At the r²SCAN level, Y2CuAu3Ga4 [P-4m2] shows a volume of 18.9 Å³ per atom.
According to r²SCAN, YNi3B [Imma] has a volume of 13.5 Å³ per atom.
According to r²SCAN, Sc6PdIn3 [P21/m] has a volume of 22.1 Å³ per atom.
According to r2SCAN+rVV10, C11H14ClNOS [P21] has a volume of 9.9 Å³ per atom.
At the r2SCAN+rVV10 level, ordered K1.5Li0.5NpS3 [C2/m] shows a volume of 25.4 Å³ per atom.
At the r2SCAN+rVV10 level, GaAlBi2 [I-42d] shows a volume of 31.7 Å³ per atom.
According to r2SCAN+rVV10, Cs2Se [Pnma] has a volume of 42.8 Å³ per atom.
According to r2SCAN+rVV10, Rb3AgNp2S6 [C2/m] has a volume of 27.0 Å³ per atom.
At the r2SCAN+rVV10 level, La2MnSnSe5 [Cmc2_1] shows a volume of 25.9 Å³ per atom.
According to r²SCAN, Cu5Au6Sb [P2/m] has a volume of 15.7 Å³ per atom.
At the r²SCAN level, YScNiCu [Amm2] shows a volume of 18.9 Å³ per atom.
According to r2SCAN+rVV10, Ca5YTe6 [C2/m] has a volume of 31.2 Å³ per atom.
According to r²SCAN, KCu2SeS [I4mm] has a volume of 20.2 Å³ per atom.
According to r²SCAN, Sr2Mg3Cu2 [C2/m] has a volume of 25.4 Å³ per atom.
According to r²SCAN, Ti2V2GeSi [P4mm] has a volume of 14.7 Å³ per atom.
At the r²SCAN level, K2CaMg5Si8O22(OH)2 [C2] shows a volume of 11.2 Å³ per atom.
According to r2SCAN+rVV10, Rb3Tl4InI8 [R-3m] has a volume of 44.4 Å³ per atom.
According to r²SCAN, Co3PdGa4 [Pmmm] has a volume of 12.5 Å³ per atom.
According to r²SCAN, RbSb2(C2O4)F5 [P2_12_12_1] has a volume of 16.0 Å³ per atom.
At the r²SCAN level, BaPdWO6 [P312] shows a volume of 15.2 Å³ per atom.
At the r²SCAN level, TbCoH4 [Cmcm] shows a volume of 8.2 Å³ per atom.
According to r²SCAN, K3Ba2PaO6 [C2/m] has a volume of 19.5 Å³ per atom.
At the r²SCAN level, Y3Co6Ge5 [Pmmn] shows a volume of 16.0 Å³ per atom.
At the r²SCAN level, YCr2S4 [Imma] shows a volume of 20.4 Å³ per atom.